DFT results

compound & symmetry & case & theory & remark & result \\
\hline
beta-Si$_3$N$_4$ & P6$_3$/m, #176 & magnesium-carbon pair (Mg$_\text{Si}$–C$_\text{N}$), minimum-energy configuration at every charge state & HSE06 & not checked against measurements & (0/−) acceptor level above the valence band 1.59 eV; dε(0/-1)/dP, referenced to the VBM 1 meV/GPa; d[E$_C$ − ε(0/-1)]/dP 13 meV/GPa \\
clean monoclinic HfO$_2$(001) slab & - & O atom (in HO2; bonded to H and O, and to Hf of the surface; donating an H bond to O) of reacted H2O2 (split into HO2 (on Hf) and H (on O)), at a coverage of 0.95/nm² & r2SCAN ΔSCF on r2SCAN+rVV10 geometries & its lab check passed, but had no case like this; the surface is metastable, as it has a lower form; other products may be lower; less sure, as electrons probably drifted into a level that the hole pulls down & E$_B$(O 1s) (adsorbate-free surface E$_{vac}$ = 0, calibrated to one experimental line) 539.17 eV; ΔE$_B$(O 1s) relative to the substrate line 3.12 eV; final-state contribution to the O 1s core-level shift relative to the substrate peak 0.73 eV \\
indium gallium oxide (amorphous, 3 In per 1 Ga) & - & In atom (bonded to 6 O; 2.65 Å from the defect) at interstitial H (charge -1; as a hydroxyl; nearest metals In at 2.3 Å, In at 2.4 Å, In at 2.7 Å, In at 2.9 Å and In at 2.9 Å) & r²SCAN & not checked against measurements; a learned potential made the glass; metals trap two of the electrons, and in HSE06 such forms are almost never as stable as charge +1; without the cell's charged background, about 0.2 eV higher per unit of positive charge; with the core hole its sign may differ & initial-state contribution to the In 1s binding energy shift from the average over In atoms in the defect-free film -0.03 eV; initial-state contribution to the In 1s binding energy shift, referenced to the same atom with no defect present -0.01 eV \\
ZrB$_2$ & P6/mmm, #191 & vacancy-assisted platinum migration, Zr-site species + V_Zr pair, chemical-potential range cut off by elemental precipitation or spontaneous vacancies, stability against other compounds not imposed & r²SCAN & this method missed its lab check; may not be converged with the cell's size; an upper bound; diffusion in real samples may be far faster & activation energy for diffusion including vacancy formation in the zirconium-rich limit 9.22 eV; activation energy for diffusion including vacancy formation in the boron-rich limit 6.02 eV \\
H at the (114)[1$\bar{1}$0] Σ9 STGB of fcc Ir & - & interstitial solute, areal density 0.8 nm⁻² & PBEsol + Landauer transport & the same calculation in r2SCAN missed its lab check on pure metals' clean boundaries; a lower structure may exist; may not be converged & added area-specific resistance vs. the undoped boundary -0.015 fΩ m²; area-normalized resistance 0.528 fΩ m²; electron reflection coefficient R (mean) 52.1 %; G/A (Landauer) 0.9872 ×10¹⁵ S/m² \\
a-InGaZnO (In:Ga:Zn = 3:2:1) with one O atom replaced by F & - & fourfold-coordinated O site, originally 1.91 Å from Ga, 2.17 and 2.21 Å from two In, 2.24 Å from Zn & HISS & a learned potential made the glass; not checked against measurements; one site in one model; one of its charges may have a lower form; includes a lasting rearrangement of the glass & (+/−) transition level below the conduction band -0.78 eV \\
(2×1) reconstruction of clean Si(001) & - & band of the Si-Ge stretch of GeH3 bonded to Si (mixed with the motion of the slab's own bonds; one mode per cell) at the reacting site after the step GeH4(g) → GeH3* + H* (at the two atoms of one dimer (bare Si and bare Sn)), in-plane cell area of 2.4 nm² & GGA-PBEsol & not checked against measurements; the product may have lower forms; less sure, as it couples to atoms that were held & absolute IR intensity A per cell (E-field perpendicular to the surface) 0.3 km/mol \\
Mo3Si & Pm-3n & Cr3Si-type structure, in shear on (011) along [100], other stresses relaxed & r²SCAN & - & ΔV/V$_0$ at shear strain γ = 1.4% 0.0 %; ΔV/V$_0$ at shear strain γ = 3.5% 0.0 %; ΔV/V$_0$ at shear strain γ = 7% 0.2 %; ΔV/V$_0$ at shear strain γ = 10.5% 0.4 %; ΔV/V$_0$ at shear strain γ = 14% 0.7 %; ΔV/V$_0$ at shear strain γ = 17.5% 1.2 % \\